Simulation summary

Ta6Mo5Co [Immm], (001) surface, 20.2 Å film | HISS (remark: doubtful: it includes the strain energy of another functional's geometry) | specific surface energy 3.35 J/m2
VSiSb [P4/nmm], Nb on the vanadium site, 1 in 8 | optB86b-vdW (remark: doubtful: it includes the strain energy of another functional's geometry) | ΔE$_{sub}$ -0.27 eV
Ca$_2$MgNi$_2$ [P4/mbm], neutral Mg vacancy, 30-atom cell, from the pure elements | HSE06 (remark: doubtful: it includes the strain energy of another functional's geometry) | E$_f$ 1.09 eV
ordered Hf$_{1.5}$Zr$_{6.5}$WP$_9$ [C2], close pair | r2SCAN | density of states within about 0.4 eV of the Fermi energy 0.492 states/eV per atom
LaCoGe$_2$ [Cmcm] | r2SCAN | E$_{form}$ -0.66 eV/atom
Cu$_2$VSe$_3$S [Cm] | MS0 (remark: doubtful: it includes the strain energy of another functional's geometry) | E$_{form}$ -0.40 eV/atom
Hf5BN4 [I4/m], Se substituting for N, 1 in 12 | HSE06 | density of states within about 0.4 eV of the Fermi energy 0.218 states/eV per atom
KAuS$_3$(001) surface [C2/c], 6.9 Å film | r2SCAN+D3(BJ)-ATM | calculated bandgap energy 2.12 eV
Pd$_3$Tl$_2$SeS [R3m] | HSE06 | density of states within about 0.4 eV of the Fermi energy 0.402 states/eV per atom | polycrystalline shear modulus in the Voigt-Reuss-Hill approximation 10.46 GPa | isotropic Young's modulus in the Voigt–Reuss–Hill (VRH) scheme 29.53 GPa | ω$_{max}$(Γ) of the simulation cell 334.9 cm-1 | ΔE$_{mix}$ vs. R$\bar{3}$m Pd$_3$Tl$_2$Se$_2$ and R$\bar{3}$m Pd$_3$Tl$_2$S$_2$ 1.908 meV/atom | ν (Hill average) 0.411
SrGe$_2$(11$\bar{2}$0) surface [R$\bar{3}$m], 4.1 Å film | PET-OMAD-S (machine-learned potential) | specific surface energy 0.64 J/m2
BaFe$_2$P$_2$O$_8$ [R$\bar{3}$], Sb on the P site, 1 in 8 | PBEsol | cell spin magnetic moment 32 μB | largest on-site spin moment 3.487 μB
MnW$_3$Fe$_2$B$_4$ [Amm2] | TM (remark: doubtful: it includes the strain energy of another functional's geometry) | E$_{form}$ -0.45 eV/atom
Y$_3$Co$_2$(10$\bar{1}$1) surface [P$\bar{3}$m1], 9.8 Å film | LDA | calculated bandgap energy 0.00 eV
Mg$_3$Au$_2$Ag$_2$(0001) surface [R$\bar{3}$m], 13.4 Å film | HSE06 | calculated bandgap energy 0.00 eV
HfNb$_2$VN$_4$ [P3m1], neutral antisite Hf on the Nb sublattice (site 1 of 2), 32-atom cell | HSE06 | density of states within about 0.4 eV of the Fermi energy 0.215 states/eV per atom
Hf6ZrNbN8 [P3m1] | WC | density of states within about 0.4 eV of the Fermi energy 0.264 states/eV per atom
Cs$_2$K$_2$CdP$_2$(11$\bar{2}$0) surface [R$\bar{3}$m], 14.4 Å film | SOGGA | E$_{vac}$ − E$_{CBM}$ 2.11 eV
Ba$_2$SrSb$_2$(10$\bar{1}$1) surface [P$\bar{3}$m1], 12.3 Å film | HSE06 | E$_{vac}$ − E$_{CBM}$ 1.64 eV
In$_5$AlAs$_6$ [P$\bar{1}$], neutral In vacancy (site 1 of 3), 36-atom cell | HSE06 | density of states within about 0.4 eV of the Fermi energy 0.301 states/eV per atom
CoAl3 [P63/mmc], (0001) surface, 15.0 Å film | BEEF-vdW | density of states within about 0.2 eV of the Fermi energy 0.525 states/eV per atom
LaRu$_2$P$_2$(101) surface [I4/mmm], 7.5 Å film | r2SCAN | WF 4.69 eV
Sc$_5$Ga$_2$Si [Fmmm], neutral antisite Ga on the Sc sublattice (14-fold site), 32-atom cell | r2SCAN+SOC | density of states within about 0.4 eV of the Fermi energy 0.890 states/eV per atom
Ru2Co3, (001) film, about 13 Å thick ({110} on the underlying cubic axes), with Pd for the outermost Ru | HSE06 | calculated bandgap energy 0.00 eV
Ca$_3$MgS$_2$O$_2$ [Cmmm] | r2SCAN | conduction-band effective mass 0.45 m₀